Simulation summary

compound & symmetry & system & experimental value & theory & remark & electron effective mass [electron masses] \\
\hline
In$_8$SSe$_6$Te & Cm & -1.6% (100) biaxial strain & - & r2SCAN & - & 0.14 \\
CsKMgS$_2$ & P$\bar{4}$m2, #115 & - & - & LDA & - & 0.69 \\
La2Ti2O7 & Cmc21 & - & - & WC & - & 1.38 \\
Ga$_6$InN$_7$ & R$\bar{3}$m, #166 & at p = 6 GPa & - & PBEsol & - & 0.23 \\
Na$_5$AgF$_6$ & P2/m, #10 & uniaxial [100] strain of +0.8% & - & LDA & - & 0.68 \\
Al$_5$InGa$_2$Sb$_2$As$_6$ & Pm, #6 & uniaxial [010] strain of +1% & - & r2SCAN+rVV10 & doubtful & 0.11 \\
CaPbTi$_2$O$_6$ & Imm2, #44 & - & - & PBEsol & doubtful & 0.85 \\
TaSbO5 & P2/m & - & - & r2SCAN & - & 0.43 \\
InAlO$_3$ & R32, #155 & same cell size and shape as InGaO$_3$ & - & PBE & - & 0.22 \\
low quartz (SiO$_2$) & - & biaxially strained by +2.4% in the (0001) plane & SiO2 (amorphous): electron mass 0.5 m_e (film, tunnelling effective mass, thermally grown thin oxide, Fowler-Nordheim tunnelling) & PBE & - & 0.51 \\
CsRbPtCl$_6$ & F$\bar{4}$3m, #216 & - & - & r2SCAN & - & 0.82 \\
Al$_2$PAs & R3m, #160 & - & - & r2SCAN+D4 & - & 0.32 \\
α-Si$_3$N$_4$ & P31c, #159 & biaxially strained by -1.5% in the (0001) plane & Si3N4 (amorphous): electron mass 0.5 m_e (film, approximate value) & GFN1-xTB (tight binding) & - & 0.98 \\
double perovskite Cs$_2$AgInF$_6$ & Fm$\bar{3}$m, #225 & uniaxial [001] strain of +1.5% & - & r2SCAN & - & 0.45 \\
Ga$_3$Al$_2$P$_3$As$_2$ & R3m, #160 & +4.5% shear deformation between [0001] and [1$\bar{1}$00] & - & PBEsol & - & 0.36 \\
orthorhombic SiSe$_2$ & - & biaxially strained by +0.75% in the (001) plane & - & r2SCAN+rVV10 & - & 0.68 \\
Li$_2$SbNbO$_6$ & R$\bar{3}$, #148 & uniaxial [11$\bar{2}$0] strain of -2% & - & r2SCAN & doubtful & 0.74 \\
P$_2$S$_5$ & Fdd2, #43 & - & - & LDA & - & 0.63 \\
MgSnGe$_2$N$_4$ & Cm, #8 & - & - & LDA & - & 0.53 \\
Mg$_2$Ti$_3$O$_8$ & P6$_3$mc, #186 & - & - & r2SCAN+rVV10 & - & 2.25 \\
Pb$_3$Sn$_2$Se$_2$Te$_3$ & I4mm, #107 & uniaxial [110] strain of +1.5% & - & PBE & doubtful: the gap is so narrow that the bands may be inverted & 0.48 \\
InGa7Se4S4 & Cm & - & - & PBE+D3(BJ) & - & 0.15 \\
rutile-type CoF$_2$ & - & - & - & PBE & doubtful & 9.30 \\
ZrGeSi2O8 & C2 & - & - & PBE & - & 0.69 \\